Si0.5Ge0.5(100), with OH on each dimer's Si and H on its Ge, on alternate sides of the row, etch step (*Ge)(*GeH)(*Si)Si(OH) + H2O(g) + H2O(g) → (*Ge)(*GeH)Si(OH)2 + *SiH + H2O(g) (H2O breaking the Si-Si back bond, with a second H2O as the proton's relay), at the Si that starts bonded to O at 1.66, Si at 2.36, Ge at 2.40 and Ge at 2.47 Å, whose 2.36 Å bond breaks, 1.22 nm² cell
functional: HSE06-D3(BJ)//r2SCAN+rVV10
remark: r2SCAN+rVV10 missed its lab check on barriers; one random arrangement of the alloy
intrinsic activation barrier (referenced to the adsorbed reactants): 1.85 eV
barrier height relative to the separated reactants: 0.57 eV
energy barrier for the back reaction from the adsorbed product complex: 1.46 eV

reaction Ti(C2H5)CpCl2* → TiCpCl2* + C2H5* on Al-terminated Al3Ti(110)
functional: r2SCAN+rVV10//rev-vdW-DF2
remark: this method puts whole depositions too far uphill; a bond is so stretched that an adsorbate may be little more than its pieces; may include the slab's own magnetism
energy of reaction with all species adsorbed separately: -0.82 eV